First-principles data

## Cu2O4Y (I4_1/a)
r²SCAN+rVV10 results
field gradient Vzz at Cu: -9.37 10²¹ V/m²
asymmetry η of the gradient at Cu: 0.18
quadrupole resonance frequency of ⁶³Cu: 25.05 MHz
quadrupole coupling of ⁶³Cu: 49.84 MHz

## BaCuP (P-6m2)
r²SCAN+rVV10 results
field gradient Vzz at Cu: 13.60 10²¹ V/m²
asymmetry η of the gradient at Cu: 0.00
quadrupole resonance frequency of ⁶³Cu: 36.18 MHz
quadrupole coupling of ⁶³Cu: 72.36 MHz

## Cu2Si4Sr3 (P-62m)
r²SCAN+rVV10 results
field gradient Vzz at Cu: 6.62 10²¹ V/m²
asymmetry η of the gradient at Cu: 0.00
quadrupole resonance frequency of ⁶³Cu: 17.60 MHz
quadrupole coupling of ⁶³Cu: 35.21 MHz